At the rigid-ion Morse (force field) level, MgZnAl4O8 (space group F-43m, cubic) (+1.2% biaxial strain in the (001) plane) shows a volume per atom of 9.4 Å³/atom.

At the WC level, SiGe (space group P-6m2, hexagonal) shows a calculated band-gap energy of 0.25 eV. When Si0.5Ge0.5 (alloy, amorphous) is measured, the optical gap is 1.45 eV (film, hydrogenated a-Si,Ge:H, about 50 at.% Ge, glow discharge, Tauc plot).

At the GGA-PBE level, ScB3O6 (space group C2, monoclinic) shows a formation energy from the elements of -2.69 eV per atom.

According to GGA-PBE, Nb2RuIrO8 (space group Cmmm) (+3% uniaxial strain along [010], other dimensions held) has an average distance from each atom to its closest neighbor of 2.026 Å, a distance from oxygen to the closest atom in its first coordination shell of 2.006 Å and a d_max from O to its first coordination shell of 2.106 Å.